Task: estimate the RPBE//rev-vdW-DF2 result for Al(N(CH$_3$)$_2$)3* → Al(N(CH$_3$)$_2$)2* + N(CH$_3$)$_2$* on the mixed Al/Sc-terminated (111) surface of Al$_3$Sc with 6.9 Cl/nm² preadsorbed (2.03 nm² cell).
Answer: energy of the transition state relative to the gas-phase reactant 2.12 eV and energy of the transition state less that on the clean surface, both relative to the gas 1.88 eV

Task: estimate the optB88-vdW//rev-vdW-DF2 result for an adlayer of atomic F on Al-terminated Ni2Al3(10-11) (1.21 nm² cell) (remark: not checked against measurements).
Answer: mean formation energy per adsorbate (0.8 per nm², against F2(g)) -4.91 eV and mean formation energy per adsorbate (4.1 per nm², against F2(g)) -4.80 eV

Task: estimate the r2SCAN result for a Ga atom (bonded to 4 O; 3.86 Å from the defect) at interstitial H (charge -1; as H on metal; nearest metals Ga at 1.5 Å, In at 2.5 Å, Ga at 2.8 Å, Ga at 2.9 Å and Ga at 3.2 Å) in amorphous InGaO_x (In/Ga = 1/5) (remark: not checked against measurements; a learned potential made the glass; usually not the lowest form at this charge; without the cell's charged background, about 0.2 eV higher per unit of positive charge; with the core hole its sign may differ).
Answer: initial-state Ga 1s binding-energy shift (relative to its element's mean in the defect-free film) 0.25 eV and initial-state Ga 1s binding-energy shift (relative to the same atom without the defect) 0.08 eV

Task: estimate the PBEsol on HSE06 geometries result for the (Y$_{Hf}$ + B$_{Si}$) complex in hafnon (hafnium silicate) (charge -1, spin 1/2, about Cs symmetry, nucleus: Hf with 8 O at 2.06 to 2.45 Å, 2.2 Å from the atom with the most spin).
Answer: net spin on the atom (in its Voronoi cell) 0.000 electrons

Task: estimate the PBEsol + SOC + Landauer transport result for N segregated to the Σ3 (111)[1-10] symmetric tilt GB in body-centred cubic W (interstitial, 5.75 solute atoms per nm²) (remark: the same calculation in r2SCAN missed its lab check on pure metals' clean boundaries; the functionals differ widely on the added resistance; may not be converged).
Answer: specific resistance added to the clean boundary's 0.48 fΩ m², specific resistance 1.92 fΩ m², mean electron reflection probability 60.3 % and Landauer conductance per area 0.3142 ×10¹⁵ S/m²

Q: What does HSE06 give for the (Sr$_{Hf}$ + Nb$_{Hf}$) complex in monoclinic hafnium oxide (charge 0, spin 1/2, about C1 symmetry, nucleus: Nb with 7 O at 1.83 to 2.27 Å, part of the defect, 3.87 Å from the atom with the most spin) (remark: not checked against measurements; this charge is never the stable one)?
A: The quadrupole coupling eQVzz/h of ⁹³Nb is 84.6 MHz and the field-gradient asymmetry η is 0.83.

Q: What does HSE06 give for a V_N–2F complex near the interface of Si$_3$N$_4$ on the polar GaN faces (1.4 Å into the GaN from interface 1, the Ga face, (0001), of GaN against Si3N4) (remark: one site in one model; the defect moves or rebonds away from this site; not checked against measurements)?
A: The binding energy (positive if bound) relative to 2 separate atoms of interstitial F 4.9 Å into the GaN (Fermi level at the VBM of GaN) is 5.95 eV and the binding energy (positive if bound) relative to 2 separate atoms of interstitial F 4.9 Å into the GaN (Fermi level at mid-gap of GaN) is 8.06 eV.

Task: estimate the HISS result for the Ge dangling bond backed by Si_2Ge, with added Cl, in the interface region of SiO$_2$ on a strain-relaxed Si$_{0.5}$Ge$_{0.5}$(001) substrate (0.5 Å into the Si0.5Ge0.5 from interface 2) (remark: one site in one model; shallow levels aren't counted; a lower structure may be missing).
Answer: stable charge across the gap of Si0.5Ge0.5 0.00 e

Task: estimate the HSE06 result for Re on Ga's site in beta-Ga2O3 (C2/m) (charge +2, spin 1, on the Ga site with 6 O at a mean 2.00 Å, about C1 symmetry, nucleus: Ga with 4 O at 1.81 to 1.90 Å, 3.42 Å from the atom with the most spin) (remark: the isotropic part lacks core polarization).
Answer: isotropic ⁶⁹Ga hyperfine coupling a 16.6 MHz and axial ⁶⁹Ga hyperfine coupling b (A∥ = a + 2b) 1.65 MHz

Task: estimate the HSE06 result for the (V$_{C}$ + Al$_{C}$) complex in cubic carbon (Fd-3m) (charge -1, spin 1, about D3d symmetry, nucleus: C with 3 C at 1.51 to 1.52 Å and 1 Al at 2.02 Å, with the most spin, mean of 6 alike).
Answer: principal ¹³C hyperfine value (smallest in size) 33.4 MHz, principal ¹³C hyperfine value (middle in size) 33.6 MHz, principal ¹³C hyperfine value (largest in size) 74.7 MHz and core-polarization part of the isotropic ¹³C hyperfine coupling -15.4 MHz

Q: What does optB86b-vdW on r2SCAN geometries give for Sn migration by the interstitial mechanism in MoSi2 (I4/mmm) (remark: not checked against measurements)?
A: The migration barrier (within the (001) plane) is 2.54 eV.

Task: estimate the optB88-vdW//rev-vdW-DF2 result for the decomposition of surface-bound CH$_3$CH$_2$I to surface-bound CH$_3$CHI and H on Ru(0001) with 9.8 coadsorbed O atoms per nm² (1.02 nm² cell) (remark: the same calculation in rev-vdW-DF2 missed its lab check on clean surfaces' barriers; the layer rearranges into a higher form than its reference, and a lower one may exist).
Answer: activation barrier from the adsorbed reactant 1.47 eV and reverse activation barrier from the separately adsorbed products 0.75 eV